Simulation summary

amorphous Ga-Zn oxide (Ga:Zn = 1:2), Ga atom (neighbours O at 1.78, 1.86 and 1.87 Å; nearest metal Ga at 2.88 Å; 1.71 Å from the defect) with the most spin in its sphere at an O vacancy (charge +1; the missing O was bonded to 2 Ga and 1 Zn; nearest metals Ga at 1.7 Å, Ga at 1.7 Å, Zn at 2.2 Å, Zn at 2.7 Å and Zn at 3.6 Å); DFT (r2SCAN) (remark: a learned potential made the glass; this form is never the stable one in HSE06); s-orbital spin population in the atom's PAW sphere: 0.044 electrons; spin-up minus spin-down p occupancy of the atom's PAW sphere: 0.080 electrons; d-orbital spin population in the atom's PAW sphere: 0.013 electrons
cyclo[CH(SiH2)CHCHCHCH]* ⟶ cyclo[CH(SiH)CHCHCHCH]* + H* on NbSi2(10-12) with Si termination; harmonic transition-state theory on r²SCAN+rVV10//rev-vdW-DF2 (remark: the same calculation in rev-vdW-DF2 missed its lab check on barriers); log10 kf(200 °C) in s⁻¹: 5.9; log10 kf(300 °C) in s⁻¹: 7.2; log10 kf(400 °C) in s⁻¹: 8.1; common logarithm of the rate constant of the back reaction in s⁻¹ per site, at 300 °C and unit coverages: 7.0
Ru [P6_3/mmc, #194], cleavage through a sheet of interstitial C in the (0001) plane, 3.95 C atoms/nm² (1 per 4 primitive surface cells), charge-neutral supercell, cleaved between atomic layers 2.13 Å apart; DFT (r2SCAN); unrelaxed E_sep (opening δ = 0.25 Å): 0.464 J/m2; unrelaxed E_sep (opening δ = 0.45 Å): 1.197 J/m2; unrelaxed E_sep (opening δ = 0.54 Å): 1.557 J/m2; unrelaxed E_sep (opening δ = 0.65 Å): 1.996 J/m2; unrelaxed E_sep (opening δ = 0.9 Å): 2.920 J/m2; unrelaxed E_sep (opening δ = 1.4 Å): 4.248 J/m2
a free-standing (001) film of 6 cation layers cut from monoclinic (P21/c) Hf0.5Zr0.5O2, Hf and Zr in alternate planes, with 3 H2O taken up on each face per 27 Å² cell; r²SCAN+rVV10 (remark: not checked against measurements; some molecules are loosely bound and turn easily; sensitive to the arrangement of H); average bond length d_avg of O coordinated to 3 metal atoms at the surface with higher E_vac: 2.08 Å; mean QTAIM charge of O coordinated by 3 cations at the surface with the higher vacuum level: -1.29 e; mean bond distance of OH attached to 1 cation on the side with the higher vacuum level: 2.15 Å; average partial charge (Bader) on OH attached to 1 cation on the face where the vacuum level is higher: -0.70 e; mean d(cation–OH) for OH bonded to 2 cations on the face with higher E_vac: 2.15 Å; mean q_Bader of OH bound to 2 cations (face with higher E_vac): -0.68 e